DFT results

formula, case, theory, remark, result
As vacancy close to the interface between Al2O3 and the cation-terminated (001) surface of In0.5Ga0.5As, "4.8 Å into the In0.5Ga0.5As from interface 2, the lower cation-terminated (001) face of In0.5Ga0.5As against Al2O3, at a site bonded to 2 Ga + 2 In", hybrid DFT (HSE06), one site in one model, total spin magnetic moment (q = -1) 0.00 Bohr magnetons; min. Ga-In distance across vacancy (charge state -1) 2.89 Å
H interstitial defect in the vicinity of the monoclinic HfO2(001)/a-SiO2 interface, "4.4 Å into the amorphous SiO2 from interface 2, bonded to 1 O at charge +1, bonded to 1 Si at charge -1", hybrid DFT (HSE06), one site in one model; its depth differs with its charge, "total spin magnetic moment (q = +1) 0.00 Bohr magnetons; shortest bond distance from the H atom, to a neighbouring O, charge state +1 0.971 Å; net atomic charge on the H atom from IAO population analysis, charge state +1 0.47 e"
substitutional vanadium at the W site with an adjacent H adatom in free-standing monolayer 2H-WS2, -, hybrid DFT (HSE06), "the same atoms are lower as another defect; such sites, shapes and spins missed their lab check", "M_tot (spin only, q = 0) 0.0 Bohr magnetons; d(V–S) to the nearest neighbour at q = 0 2.31 Å; V Bader charge, charge state 0 1.42 e; d(H–S) to the nearest neighbour at q = 0 1.35 Å; vertical height of H above the outermost atomic layer of the monolayer, charge state 0 1.20 Å; H Bader charge, charge state 0 0.07 e"
missing O atom near the interface of amorphous Al2O3 with amorphous InGaZn4O7, "5.1 Å into the amorphous Al2O3 from interface 2, at a site bonded to 3 Al", hybrid DFT (HSE06), one site in one model, "total spin magnetic moment (q = +1) 1 Bohr magnetons; closest Al–Al distance across the vacancy at charge +1 2.65 Å; largest Hirshfeld atomic magnetic moment, on Al, in charge state +1 0.39 Bohr magnetons"
"C dangling bond (backed by three C, a C on a Si site of the top layer) with N in place of the C near the interface of SiO2 on the polar faces of 4H-SiC (model 4)", "1.1 Å into the 4H-SiC from interface 1, the Si face, (0001), of 4H-SiC against SiO2", hybrid DFT (HSE06), one site in one model, "total spin magnetic moment (q = +1) 1 Bohr magnetons; shortest bond distance from the N atom, to a neighbouring C, charge state +1 1.517 Å; net atomic charge on the N atom from IAO population analysis, charge state +1 0.04 e; largest Hirshfeld atomic magnetic moment, on N, in charge state +1 0.47 Bohr magnetons"
Al on Ga's site with added H near the interface of amorphous SiO2 on amorphous InGaZnO4, 0.3 Å into the amorphous InGaZnO4 from interface 1, hybrid DFT (HSE06), one site in one model, total spin magnetic moment (q = +1) 0.00 Bohr magnetons
copper adatom on a free-standing trigonal-prismatic (2H) WSe2 monolayer, -, hybrid DFT (HSE06), "such sites, shapes and spins missed their lab check", "M_tot (spin only, q = +1) 0.0 Bohr magnetons; d(Cu–Se) to the nearest neighbour at q = +1 2.36 Å; vertical height of Cu above the outermost atomic layer of the monolayer, charge state +1 1.26 Å; Cu Bader charge, charge state +1 0.49 e; M_tot (spin only, q = 0) 1 Bohr magnetons; d(Cu–Se) to the nearest neighbour at q = 0 2.47 Å"
V_Mo with a neighbouring H adatom in free-standing 1L 2H-MoS2, -, hybrid DFT (HSE06), "such sites, shapes and spins missed their lab check", "M_tot (spin only, q = +1) 0.0 Bohr magnetons; d(H–S) to the nearest neighbour at q = +1 1.35 Å; vertical height of H above the outermost atomic layer of the monolayer, charge state +1 1.15 Å; H Bader charge, charge state +1 0.03 e; M_tot (spin only, q = 0) 1 Bohr magnetons; d(H–S) to the nearest neighbour at q = 0 1.35 Å"
"O-vacancy defect near the SiO2/Si(001) interface, structure 3", "5.6 Å into the amorphous SiO2 from interface 1, at a site bonded to 2 Si", hybrid DFT (HSE06), one site in one model, total spin magnetic moment (q = +2) 0.00 Bohr magnetons; closest Si–Si distance across the vacancy at charge +2 6.06 Å
an N dangling bond (backed by two Si) near the interface of Si3N4 on Si(111), 0.8 Å into the amorphous Si3N4 from interface 1, hybrid DFT (HSE06), one site in one model, "total spin magnetic moment (q = +1) 0.00 Bohr magnetons; length of the shortest bond formed by the N atom, with N, in the +1 charge state 1.584 Å; net atomic charge on the N atom from IAO population analysis, charge state +1 -0.74 e"
N-decorated O vacancy near the interface of amorphous HfO2 on amorphous InGaZn4O7, 0.6 Å into the amorphous InGaZn4O7 from interface 1, hybrid DFT (HSE06), one site in one model, "total spin magnetic moment (q = 0) 1 Bohr magnetons; shortest bond distance from the N atom, to a neighbouring Ga, charge state 0 1.9 Å; net atomic charge on the N atom from IAO population analysis, charge state 0 -0.84 e; largest Hirshfeld atomic magnetic moment, on N, in charge state 0 0.78 Bohr magnetons"
substitutional Sb on the S site in freestanding 1T-SnS2 monolayer, -, hybrid DFT (HSE06), "such sites, shapes and spins missed their lab check", "M_tot (spin only, q = +2) 1 Bohr magnetons; d(Sb–S) to the nearest neighbour at q = +2 2.48 Å; Sb Bader charge, charge state +2 0.49 e; M_tot (spin only, q = +1) 0.0 Bohr magnetons; d(Sb–S) to the nearest neighbour at q = +1 2.54 Å; Sb Bader charge, charge state +1 0.32 e"